DFT results

Formula; Space group; Case; Method; Remark; Result
wurtzite AlN with 16.7% Ca and 8.33% V on the cation sublattice; -; zero external stress, random alloy modelled by one Al36Ca8V4N48 SQS, no domain walls; DFT (PBEsol); not checked against measurements; "C11 272 GPa; C12 121 GPa; C13 110 GPa; C33 239 GPa; C44 76 GPa"
β-phase Si3N4 (0001) surface functionalized with NH2 at 6.0 groups/nm² and NH at 6.0 groups/nm²; -; etch step (*N)2(*NH)Si(OCH3) + HF(g) → (*N)2(*NH)SiF + CH3OH(g) (HF replacing OCH3), in-plane cell area of 1.50 nm²; r²SCAN+rVV10; -; new Si-F bond length in the product 1.61 angstrom
an adlayer of OH on Al/Ni-terminated NiAl(110); -; 0.94 nm² cell; RPBE//rev-vdW-DF2; "not checked against measurements; the surface itself rearranges"; "average formation energy per adsorbate with respect to H2O and H2 gases, 12.8 adsorbates/nm² -0.45 eV; average formation energy per adsorbate with respect to H2O and H2 gases, 14.9 adsorbates/nm² -0.40 eV"
reaction TaBr5(g) + 2 SiCl4(g) + 13/2 H2(g) → TaSi2(s) + 5 HBr(g) + 8 HCl(g); -; -; CCSD(T) with measured sublimation enthalpies and rev-vdW-DF2's formation energy of the solid; -; enthalpy change of the reaction at 298 K 7.79 eV
cassiterite (SnO2); -; O interstitial, charge +1, spin 1/2, about C1 symmetry, nucleus: O with 1 O at 1.31 Å and 2 Sn at 2.09 to 2.34 Å, part of the defect and with the most spin, mean of 2 alike; r²SCAN on HSE06 geometries; the sign means little, as η is near 1; nuclear quadrupole coupling constant of ¹⁷O -13.7 MHz
amorphous sp²-bonded BN; -; reaction B-N + HF → B-F + H-N of one molecule with one B-N bond, at one 1.48 Å bond picked for a low transition state, with the attacked B bonded to 3 N, and the leaving N to 3 B at angles of 102° and 143° to the bond, at the transition state; r²SCAN+rVV10; "the glass is a bond-switching model; the highest of 2 saddles; the H passes by way of another atom"; "Bader charge on B at the site of attack 2.30 e; AIM charge on the departing nitrogen atom -2.24 e; Bader charge of the fluorine from the molecule -0.77 e; Bader charge q(H) of the transferred atom 0.69 e"
diamond cubic Si; -; N-N pair (N_i–N_Si), charge 0, C2 symmetry, local vibrational mode: the 4th highest of 4, shared by the defect's N and N; DFT (r2SCAN); -; "KE(N)/KE(mode) for one of the defect's two N atoms 0.41; mode kinetic energy fraction on the second of the defect's two N atoms 0.36; mode KE fraction on one Si (1.77 Å from defect N) 0.11; kinetic energy fraction of the mode localized on the larger contributor of the 2 Si neighbors at 1.82 Å from the defect N 0.04; fraction of the mode's kinetic energy on a Si atom 1.82 Å from the defect's N atom (smaller fraction of 2 such atoms) 0.03; kinetic energy fraction of the mode localized on the larger contributor of the 2 Si neighbors at 1.79 Å from the defect N 0.02"
hafnium-doped wurtzite AlN (6.25% of the cation sites) with 2.08% compensating cation vacancies; -; (0001) layer biaxially strained by -3%, one Al44Hf3N48 quasirandom cell, no configurational averaging; DFT-LDA; the same calculation in r2SCAN+rVV10 missed its lab check; "ε∞ perpendicular to c 4.67; high-frequency dielectric constant parallel to the c axis 4.95"
anatase TiO2 with 1 Lu for Ti and 1 Ta for Ti in 8 formula units; -; lowest arrangement found, stress-free, space group P-4, the ideal anatase cell's axes a ≤ b; DFT-LDA; not checked against measurements; "a 3.791 angstrom; b 3.791 angstrom; length of lattice vector c 9.741 angstrom; volume per formula unit 35.00 Å³"
nitrogen vacancy near the SiO2/GaN(1-100) interface; -; depth 4.4 Å in GaN from interface 2, 4 Ga nearest neighbours; hybrid DFT (HSE06); "one site in one model; this method missed its lab check"; "Hubbard U of the defect level, U_eff, with q = +2 as the middle charge state -0.04 eV; Hubbard U of the defect level, U_eff, with q = +1 as the middle charge state 2.64 eV; Hubbard U of the defect level, U_eff, with q = 0 as the middle charge state 0.17 eV"
gas-phase reaction HN(CH3)2 + cyclo[NHSiH2NHSiH2] → CH3N(CH3)SiH2NHSiH2NH2; -; "second reactant: a molecular model of a silazane ring of two Si; surface modeled: silicon nitride"; r²SCAN-D4//ωB97X-D3(BJ); "not checked against measurements; a structure keeps a stray imaginary mode"; ΔH_rxn at 298 K -96.4 kJ mol⁻¹
aqueous N2H6²⁺; -; "singlet, protonated at amine N ×2; ligand, in any protonation state: hydrazine"; B3LYP-D4/C-PCM with no outer waters; -; largest harmonic wavenumber 3409 cm⁻¹
rock-salt TiC; -; Si substituting for Ti; DFT (r2SCAN); not checked against measurements; "relaxation volume -3.2 Å³; dE_f/dε for biaxial strain in the (001) plane, tension positive 79 meV/%; slope of defect formation energy vs. axial tensile strain, uniaxial stress in the [100] direction 32 meV/%"
V adatom on Co(0001); -; -; RPBE; "the same calculation in r2SCAN+rVV10 missed its lab check on barriers; functionals disagree on its spin"; hopping barrier along the easiest diffusion direction 0.202 eV
4H-SiC with SiO2 films on its polar faces; -; "O atom (bonded to 2 Si at 1.60 to 1.64 Å with an angle of 143°; 3.0 Å from the defect's centre; 1.7 Å into the amorphous SiO2 from the interface at the C face (000-1) of 4H-SiC) at interstitial H (charge +1; at the interface at the C face (000-1) of 4H-SiC) in a stack"; HSE06 ΔSCF; "atoms' shifts narrowly missed their lab check; one small model of the interface"; ΔEB(O 1s) referenced to the average line position inside the a-SiO2 layer without the defect 0.45 eV
clean Ru(0001); -; "reaction Hf(NMe2)4 → Hf(NMe2)3* + NMe2* (Hf(NMe2)4 = tetrakis(dimethylamido)hafnium) at a full inhibitor layer of iodoethane (bound by EtI → C2H4* + I* + ½ H2; 2.5 per nm²), less one molecule per cell,, 1.57 nm² slab cell, gas phase at 10 Pa"; transition-state theory on optB88-vdW//r²SCAN+rVV10; "not checked against measurements; the inhibitors move aside, over an unknown barrier; the product can fall back, so it assumes a further step that takes 1 s; with estimated vibrations"; "log10 of net reaction events per site per second at 150 °C, disregarding competing reactions -7.3; log10 of net reaction events per site per second at 250 °C, disregarding competing reactions -9.7; log10 of net reaction events per site per second at 350 °C, disregarding competing reactions -11.3"
reaction SnH2(CF3)(g) + e⁻ → SnH(CF3)⁺(g) + H⁻(g) + e⁻; -; -; CCSD(T)//ωB97X-D3(BJ); not checked against measurements; thermochemical threshold at 0 K 10.25 eV
the reaction Al(CH3CH(CH2)CH3)2* + ScI3* → Al(CH3CH(CH2)CH3)2I* + ScI2* on Al/Sc-terminated Al3Sc(111); -; -; rev-vdW-DF2; "this method missed its lab check; close to its periodic image, so may depend on the cell's size"; ΔE‡ from the separately adsorbed reactants 1.39 eV
SiFN(CH3)2* dissociation into SiN(CH3)2* and F* on the Si-terminated C49-TiSi2(021) surface (a < c < b); -; -; rev-vdW-DF2; this method missed its lab check; ETS − EIS, with the adsorbed reactant as initial state 0.86 eV
gas-phase reaction Ni(PMe3)3 → Ni(PMe3)2 + PMe3; -; -; a collision-limit estimate on ωB97M-V//PBE0-D3(BJ); not checked against measurements; "log₁₀ of the upper-bound high-pressure-limit rate coefficient in s⁻¹ at 200 °C 3.6; log₁₀ of the upper-bound high-pressure-limit rate coefficient in s⁻¹ at 300 °C 6.1; log₁₀ of the upper-bound high-pressure-limit rate coefficient in s⁻¹ at 400 °C 7.9"
underdense amorphous InGaZnO4 of density 4.75 g/cm³; -; "O atom (bonded to 1 In and 2 Ga; 3.36 Å from the defect) at interstitial H (charge -1; as a hydroxyl; nearest metals Ga at 2.3 Å, In at 2.6 Å, Zn at 3.0 Å, Ga at 3.1 Å and In at 3.1 Å)"; LAK on r²SCAN geometries; "such values missed their lab check; a learned potential made the glass; metals trap two of the electrons, and in HSE06 such forms are almost never as stable as charge +1"; ¹⁷O quadrupole coupling constant (C_Q) 4.87 MHz
Si DB backed by three N atoms near the interface of Si3N4 with the polar faces of GaN; -; 1.0 Å into the amorphous Si3N4 from interface 2, the N face, (000-1), of GaN against Si3N4, total charge +1, reaction: Si-H + H on an anion → bare Si + H2; HSE06 + transition-state theory with a kT/h prefactor; "one path at one site in one model; the bonds that change differ from those named; not checked against measurements"; "log10 of the ZPE-corrected forward rate constant in s⁻¹ at 125 °C -9.5; log10 of the ZPE-corrected forward rate constant in s⁻¹ at 400 °C -0.1; common logarithm of the zero-point-corrected back-reaction rate in s⁻¹ at 125 °C 7.8; common logarithm of the zero-point-corrected back-reaction rate in s⁻¹ at 400 °C 10.1"
monoclinic ZrO2; P21/c; interstitial C; DFT (r2SCAN); "the spin is unsure; a lower state may be missing"; "number of unpaired spins in charge state +4 0.0; number of unpaired spins in charge state +2 0.0; number of unpaired spins in charge state +1 1; number of unpaired spins in charge state 0 0.0; μ_C in the PAW sphere at defect charge state q = +1 0.34 μ_B"
alpha-Al2O3; R-3c; Zn substituting for Al, lowest-energy structure taken separately for each charge; HSEsol; "the supercell may bias an open shell's anisotropy; not checked against measurements"; "P_min (q = 0), lowest principal value of the elastic dipole tensor Pij (P > 0 for expansion) 4.7 eV; P2 (q = 0), elastic dipole tensor eigenvalue with P1 ≤ P2 ≤ P3 (positive for expansion) 5.2 eV; largest principal value of the elastic dipole tensor in charge state 0 (positive for lattice expansion) 9.7 eV"